Simulation summary

| Formula | Space group | System | Functional | Remark | Result |
|---|---|---|---|---|---|
| dangling bond on oxygen bridging two hafnium atoms, with hydrogen introduced, near the interface of an amorphous HfO2 film on a single layer of WS2 | - | 1.5 Å into the amorphous HfO2 from interface 2 | HSE06+D3(BJ) | one site in one model; a lower structure may be missing; not checked against measurements | passivation reaction energy (negative if exothermic) exchanging atoms with H2 molecules at a Fermi level at mid-gap of monolayer WS2 -1.86 eV |
| cubic BAs | - | molybdenum interstitial defect, neutral, 1e20 defects/cm³ | r²SCAN + T-matrix and Boltzmann transport | this method missed its lab check | average rate of phonon scattering by defects at 1.5 THz 2.5 ns⁻¹; average rate of phonon scattering by defects at 2 THz 12 ns⁻¹; average rate of phonon scattering by defects at 3 THz 330 ns⁻¹; average rate of phonon scattering by defects at 4 THz 120 ns⁻¹; average rate of phonon scattering by defects at 6 THz 140 ns⁻¹; average rate of phonon scattering by defects at 8 THz 140 ns⁻¹ |
| wurtzite ZnO | P6_3mc | platinum at the zinc position, charge -1, spin 1/2, about Cs symmetry, nucleus: Zn with 4 O at 1.98 to 1.99 Å, 2.85 Å from the atom with the most spin, mean of 2 alike | PBEsol on HSE06 geometries | - | integrated spin magnetization in the atom's Voronoi volume 0.027 electrons |
| a-GaZnO (Ga:Zn = 1:5) | - | Zn atom (bonded to 4 O; 3.01 Å from the defect) at an O vacancy (charge +2; the missing O was bonded to 1 Ga and 3 Zn; nearest metals Zn at 2.0 Å, Zn at 2.4 Å, Zn at 2.6 Å, Ga at 2.6 Å and Zn at 3.0 Å) | r2SCAN | not checked against measurements; a learned potential made the glass; without the cell's charged background, about 0.2 eV higher per unit of positive charge; with the core hole its sign may differ | ΔEB(Zn 1s, initial state) with respect to the pristine-film Zn average -0.03 eV; initial-state Zn 1s core-level binding energy shift relative to the same atom in the defect-free structure 0.06 eV |
| 4H-SiC | - | complex formed by a native carbon interstitial and magnesium at the silicon position, 4H polytype, charge +1, Cs symmetry, local vibrational mode: the 2nd highest of 8 | r2SCAN | may lie within the host's longitudinal optical band | harmonic vibrational frequency shift on substituting ¹³C for the defect's ¹²C -4.1 cm⁻¹; Δω_harm (²⁴Mg → ²⁶Mg at the defect Mg) -3.0 cm⁻¹; ¹²C→¹³C isotope shift of the harmonic frequency for one C atom 1.89 Å from the defect's Mg -20.2 cm⁻¹ |
| the reaction Mo(PF3)4* → Mo(PF3)3* + PF3* on Mo/Si-terminated tetragonal MoSi2(110) | - | - | RPBE//rev-vdW-DF2 | an earlier saddle may be higher; no saddle was found on the path | Ea along the proposed path (from the adsorbed reactant) 0.43 eV |
| silanol-terminated SiO2 (α-cristobalite, (101) face) with 4.9 single ≡Si–OH sites per nm² | - | Mo atom (in a molecule with no bond to the surface; bonded to 4 N) of intact adsorbed Mo(NMe2)4, coverage 0.61 per nm² | r²SCAN ΔSCF on r²SCAN+rVV10 geometries | not checked against measurements; less sure for a transition metal in a compound | core-level Mo 3d5/2 binding-energy shift (relative to Mo bonded to 4 N in gaseous Mo(NMe2)4) 0.22 eV; initial-state part of the Mo 3d5/2 shift (relative to Mo bonded to 4 N in gaseous Mo(NMe2)4) 0.76 eV; final-state (screening) part of the Mo 3d5/2 shift (relative to Mo bonded to 4 N in gaseous Mo(NMe2)4) -0.54 eV |
| gas-phase protolysis Pt(MeCp)(CH3)3 + CH3C(O)OH → Pt(CH3C(O)O)(MeCp)(CH3)2 + CH4 | - | - | r²SCAN-D4//ωB97X-D3(BJ) | the same calculation in ωB97M-V missed its lab check on activation energies | ΔH‡ (298 K, singlet path, vs. separated reactants) 86.0 kJ/mol |
| MgZnO2:Nb (space group Pmc2₁) with Nb substituting 12.5% of Zn, [Nb_Zn] = 2.6×10²¹ cm⁻³ | - | ordered alloy, periodic array of neutral dopants, at the undoped r2SCAN lattice, site symmetry m | r2SCAN | not checked against measurements; the host is distorted throughout the cell; another form is close in energy, and other methods may prefer it | ⟨dNN⟩ around Nb 2.012 Å; shortest nearest-neighbour bond length at the niobium atom 1.866 Å; longest Nb nearest-neighbor bond length 2.115 Å; deviation of the niobium position from the ideal site 0.24 Å; M_tot per dopant 1 μ_B; average first-shell distance around the replaced atom in the undoped lattice 1.982 Å |
| aqueous cleavage of the B-O bond of BF2-OSi(OH)3 (a cluster model of borosilicate glass) by F⁻ with NH4⁺ | - | 3 further explicit waters, etchant at 1 mol/L, its parts already together, associative path | ωB97M-V/SMD//B3LYP-D4 | this method missed its lab check | ΔG of the reactant complex vs. separated reactants (25 °C) 12.2 kJ/mol; G(adduct intermediate) − G(separated reactants) at 25 °C -51.4 kJ/mol; Gibbs energy of the second transition state relative to the separated reactants (B-F forms, B-O breaks and H transfer, 25 °C) 30.5 kJ/mol; free energy of the product complex with respect to the isolated reactants at 25 °C -67.3 kJ/mol |
| V_O in a-In-Al-Zn-O (In:Al:Zn = 3:1:2) | - | mean over 3 sites with 1 In + 1 Al + 2 Zn around the O site, Fermi level at the conduction band minimum, against ½O2 | HSE06 | a learned potential made the glass; not checked against measurements; some of its traps are shallow in r2SCAN, and may ionise in a larger cell | energy of formation for charge state 0 4.20 eV |
| am-HfO2 with a surface OH concentration of 6.7 per nm² | - | C atom (in C6H17HfN2O; bonded to 3 H and C; one of 2 alike) of the adsorbed product of the step O-Hf(NEtMe)3* + H2O → O-Hf(NEtMe)2(OH)* + HNEtMe (earlier: Hf(NEtMe)4 binds at O-H and loses NEtMe as HNEtMe), coverage 0.84 per nm² | r²SCAN ΔSCF on r²SCAN+rVV10 geometries | not checked against measurements; one small patch, and a learned potential made the glass; the product may have lower forms | C 1s binding energy shift relative to C bonded to 3 H and one C in gas-phase Hf(NEtMe)4 -0.97 eV; initial-state part of the C 1s binding-energy shift relative to C bonded to 3 H and C in gas-phase Hf(NEtMe)4 -0.28 eV; final-state effect on the carbon 1s binding-energy shift relative to carbon bonded to 3 H and C in gas-phase Hf(NEtMe)4 -0.69 eV |
| a-InGaO (In:Ga = 1:1) | - | Ga atom (bonded to 4 O; 2.49 Å from the defect) at interstitial H (charge +1; as a hydroxyl; nearest metals Ga at 2.4 Å, Ga at 2.5 Å, Ga at 2.5 Å, Ga at 2.6 Å and In at 3.2 Å) | HSE06 on r²SCAN geometries | such values missed their lab check; a learned potential made the glass | ⁷¹Ga QCC (C_Q) 17.1 MHz |
| beta-Ga2O3 | C2/m | selenium at the oxygen position, on the O site with 4 Ga neighbours at a mean 2.01 Å, net spin 0 μB at charge +6 and 1 μB at charge +5 | DD-r²SCAN + one-dimensional multiphonon theory with HSE06 coupling | it has rearranged away from the named sites; one charge is never the lowest (negative U); an unsure charge correction; from an extrapolated curve; other routes probably dominate; such values missed their lab check badly, and real capture can be far faster | direct NMP electron capture cross section, 300 K, charge state +6 9.7e-18 cm² |
| Cu | Fm-3m | Co impurity on the (111) surface, unreconstructed, with the A step (close-packed, with a square microfacet), on the vicinal (557) surface with terraces 12.4 Å wide, one Co per 7.6 Å of step, with Co in place of a top-layer Cu atom at the step's foot | LDA on rescaled PBEsol geometries | - | local magnetic moment on Co 1.0 μ_B |
| amorphous mixed oxide of indium, gallium and zinc in the atomic proportions 1:1:2 | - | Ga atom (bonded to 4 O; to 5 O without the defect; 2.43 Å from the defect) at an O vacancy holding two H (charge +2; as one H on metal and a hydroxyl; the missing O was bonded to 1 In, 1 Ga and 2 Zn; nearest metals Zn at 2.0 Å, Zn at 2.0 Å, In at 2.2 Å, Ga at 2.4 Å and Zn at 3.4 Å) | r2SCAN | such values missed their lab check; a learned potential made the glass | ⁷¹Ga QCC (C_Q) -17.0 MHz; quadrupolar asymmetry parameter ηQ 0.13 |